{"formula": "AlGa2PAs2", "sg": "P1", "xc": "DFT (PBE)", "ΔH_mix relative to Ga3PAs2 (P3m1) and Al3PAs2 (P3m1) [meV/atom]": 2.093}